DFT results

unsupported 6-cation-layer ZrO$_2$ (100) slab cleaved from the cubic Fm-3m phase, adsorbate density 2 H$_2$O/26 Å² on each face by one-shot HSE06 on r²SCAN+rVV10 orbitals and geometries (remark: not checked against measurements; the film left that phase as it relaxed, and what it became depends on the search) => surface excess energy per unit area relative to the parent crystal and gaseous H$_2$O at 0 K, averaged over both sides -0.318 J m-2, total energy referenced to the bulk monoclinic (P21/c) crystal and isolated H$_2$O molecules at T = 0 K 89.0 meV per cation
polar o-phase (Pca21) Hf$_{0.5}$Zr$_{0.5}$O$_2$ (100) film with 4 layers of metal ions and vacuum on both sides, clean slab, polar axis along c, alternating Hf/Zr layers, in-plane lattice constants optimized, areas and face polarity labels taken from the as-cut slab by one-shot HSE06 on r²SCAN+rVV10 orbitals and geometries (remark: not checked against measurements; the film left that phase as it relaxed, and what it became depends on the search) => slab energy in excess of the bulk crystal divided by the total area of both surfaces 0.820 J m-2, energy above the bulk monoclinic (P21/c) polymorph 392.3 meV per cation
freestanding polar orthorhombic (Pmn2_1) HfO$_2$ (101) slab with 6 cation layers, indexed on a 3.4 × 5.1 × 3.8 Å cell, 1 H$_2$O adsorbed on each face per 26 Å² cell, faces labelled by the as-cut polarization by one-shot HSE06 on r²SCAN+rVV10 orbitals and geometries (remark: not checked against measurements; the film left that phase as it relaxed, and what it became depends on the search) => surface excess energy per unit area relative to the parent crystal and gaseous H$_2$O at 0 K, averaged over both sides 0.266 J m-2, total energy referenced to the bulk monoclinic (P21/c) crystal and isolated H$_2$O molecules at T = 0 K 208.6 meV per cation
a free-standing (0001) film of 6 cation layers cut from wurtzite (P63mc) ZnO, 2×2 cell, with 3 × (NH2⁻ added on the positive face and H⁺ added on the negative face) per 36 Å² cell by r²SCAN+rVV10 (remark: not checked against measurements; the relaxation didn't fully converge; unsure, as the film's gap is nearly or fully closed in r2SCAN+rVV10; includes the effect of the field from its faces' net charge) => surface excess energy per unit area relative to the parent crystal and gaseous NH$_3$ at 0 K, averaged over both sides 1.142 J m-2, 0 K formation energy E$_{form}$ relative to wurtzite bulk (P63mc) and NH$_3$(g) 214.8 meV per cation